DFT results

| Crystal | Case | Functional | Remark | Highest occupied orbital energy E_HOMO of the unreacted slab (vacuum level at zero) [eV] | Lowest unoccupied energy level of the starting slab with respect to vacuum [eV] | Change in outward dipole moment per cell from the initial surface to the transition state [e Å] |
|---|---|---|---|---|---|---|
| α-cristobalite SiO2(101) with 4.9 NH2 per nm² | reaction N-H* + SiH(NMe2)3 → N-SiH(NMe2)2* + HNMe2 (first ligand exchange), 1.63 nm² cell | r2SCAN+rVV10 | the surface is metastable, as it has a lower form | -5.93 | -0.50 | 0.26 |